According to DFT (r2SCAN), S4 Se2 V3 [P-3m1] (at the lattice parameters of Sn3S4Se2) has a net magnetic moment μ of 0.37 μB/atom. According to DFT (PBEsol), Bi1 S3 Sc1 [R3c] (pressurized to 0.5 GPa) has a V/N of 23.1 Å³ per atom. At the PET-OMAD-S (machine-learned potential) level, Cd3 S1 Se1 Te1 [Imm2] (+1% biaxial strain parallel to (001)) shows a V/N of 29.0 Å³ per atom. According to r²SCAN+rVV10, L21 MnPd2Sb (ε_[001] = -0.8%, uniaxial) has a net magnetic moment μ of 1.12 μB/atom. In the lab, unstrained MnPd2Sb (L2_1 Heusler, Fm-3m) shows a saturation moment per atom of 1.1 μB. According to DFT (PBEsol), a sheet of SnS2 has an ionization energy of 6.73 eV. According to PET-OMat-S (machine-learned potential), Hf3 In1 N4 [Pm-3m] (remark: without LO-TO splitting) has a highest Γ-point phonon frequency of 473 1/cm. At the DFT (PBE) level, wurtzite gallium arsenide shows a calculated bandgap of 0.15 eV. In experiments on GaAs (phase not stated), the band gap is 1.42 eV (298 K, direct, intrinsic). At the DFT-LDA level, cobalt monofluoride (CoF) [Fm-3m] (pressurized to 10 GPa) shows a mean Fermi velocity ⟨vF⟩ of 1.625 10⁵ m/s, a spin polarization ratio near the Fermi energy of -96.58 % and a max. atomic spin moment ms of 2.021 Bohr magnetons. According to DFT (PBEsol), Ge4SSeTe2 [Pm] (-1% biaxial strain in the (010) plane) has a first-shell Se bond distance (max.) of 3.109 Å. At the DFT (PBE) level, O5 Sn1 W1 [I4mm] (pressurized to 3 GPa) shows a volume change of -2.742 %. At the DFT (PBEsol) level, ordered Ge0.125Si0.875 [R3m] (+0.8% biaxial strain parallel to (0001)) shows a harmonic mean of the directional hole effective masses of 0.210 m₀, an E_strain of 1.693 meV atom⁻¹ and a mean in-plane stress σ∥ (positive = tensile) of 1.634 GPa. At the DFT (PBEsol) level, B2 MgAu [Pm-3m] shows a B0 of 94 GPa.